Computed values

C (space group #227), aluminum-vacancy complex (V(C)–Al(C)), charge -1, spin 1, about D3d symmetry, nucleus: C with 4 C at 1.53 to 1.55 Å, 2.45 Å from the atom with the most spin, mean of 12 alike; DFT-HSE06; carbon-13 contact hyperfine coupling: 4.92 MHz; anisotropic ¹³C HFC A_aniso (A∥ = A_iso + 2A_aniso): 1.27 MHz; atomic spin population (Voronoi partitioning): 0.017 electrons; local s-channel spin population (PAW-sphere projection): 0.002 electrons; p-orbital spin population in the atom's PAW sphere: 0.012 electrons